{"compound": "gallium arsenide GaAs", "system": "Ta at the Ga position (Ta_Ga), charge 0, spin 1, about Td symmetry, nucleus: Ta with 4 As at 2.52 Å, part of the defect and with the most spin", "method": "HSE06 hybrid DFT", "remark": "transition-metal guests' couplings missed their lab check; much of the isotropic part may be the PAW potential's error; the PAW potential made test molecules' isotropic parts too large; the orbital term is left out, and may be large; the isotropic part lacks core polarization; in a test radical the isotropic part was over 25% off the all-electron value", "smallest-magnitude principal value of the ¹⁸¹Ta hyperfine coupling tensor [MHz]": -132, "A(¹⁸¹Ta) principal component (intermediate in magnitude) [MHz]": -132, "principal ¹⁸¹Ta hyperfine coupling constant (largest in magnitude) [MHz]": -132}